{"compound": "first intermediate in the aqueous cleavage of the Sb-O bond of Sb(OH)2-OSb(OH)2 (a cluster model of the native oxide of a III-V compound of Sb) by water", "system": "3 further explicit waters, in pure water, associative path; at this point: adduct", "method": "B3LYP-D4/C-PCM", "Sb–O_LG distance (LG: leaving group) [Å]": 2.011}
{"compound": "gaseous SbO2F", "system": "name: fluorodioxoantimony", "method": "ωB97X-D3(BJ)", "Sb–O distance (center to ligand) [Å]": 1.779, "antimony–fluorine distance [Å]": 1.883, "F–Sb–O interatomic angle [°]": 108, "bond angle ∠(O–Sb–O) [°]": 143}
{"compound": "the intermediate in the aqueous cleavage of the Sb-O bond of Sb(OH)2-OSb(OH)2 (a cluster model of the native oxide of a III-V compound of Sb) by H3PO4", "system": "3 further explicit waters, etchant at 1 mol/L, associative path; at this point: adduct", "method": "B3LYP-D4/C-PCM", "Sb–O_LG distance (LG: leaving group) [Å]": 2.513}
{"compound": "gaseous SbOF3", "system": "name: trifluorooxoantimony", "method": "ωB97X-D3(BJ)", "antimony–oxygen distance [Å]": 1.780, "Sb–F distance (center to ligand) [Å]": 1.857, "bond angle ∠(F–Sb–F) [°]": 98, "F–Sb–O interatomic angle [°]": 119}